DFT results

the (1 1 2) TaSr2TlO6 surface in P2_1/c was studied in r2SCAN meta-GGA, where its E_surf equals 1.06 J/m².
The (110) surface of Rb2PdGeO4 in P42/n was studied in r2SCAN meta-GGA (remark: may be polar), where its E_surf equals 0.44 J/m².